Computed values

formula	symmetry	method	c44 [GPa]	Voigt-Reuss-Hill Poisson ratio ν_VRH	longitudinal sound speed in the polycrystalline material [km s⁻¹]	aggregate shear-wave velocity V_S [km s⁻¹]	θ_D from elastic constants [K]
MgCd3Hg2Te6	P3m1	MACE-MPA-0 (machine-learned potential)	10.34	0.336	2.926	1.454	146.3
PdIrMg4Ge2	P-6m2	MACE-MPA-0 (machine-learned potential)	44.48	0.282	4.792	2.639	335.2
Pd2La2SiAs	P-6m2	PET-OMAD-S (machine-learned potential)	27.77	0.368	4.093	1.871	225.2
AlKS2	I-42d	PET-OMAD-S+D3(BJ) (machine-learned potential)	16.08	0.329	4.898	2.473	289.2
AlAgNiZr	P-6m2	SevenNet-0 (machine-learned potential)	34.25	0.401	5.071	2.064	271.4
RhBa	P6_3/mmc	MACE-MPA-0 (machine-learned potential)	9.55	0.343	3.094	1.513	160.2
Na2Cs4AsP	P-6m2	PET-OMat-S+D3(BJ) (machine-learned potential)	10.03	0.230	2.430	1.439	139.8
ordered CdS0.625Te0.375	P3m1	GGA-PBEsol	12.71	0.366	3.640	1.672	184.8
SrGeBr	R-3m	PET-MAD-S 1.6 (machine-learned potential)	6.76	0.257	2.801	1.601	168.8
Bi4Mg5Ca	P-3m1	GGA-PBEsol	17.67	0.296	3.312	1.783	194.1
CaSrAsCl	R3m	PET-OMat-S (machine-learned potential)	10.94	0.299	3.744	2.004	215.2
Zr6CN5	R32	PET-OMat-S (machine-learned potential)	46.89	0.313	6.860	3.578	512.2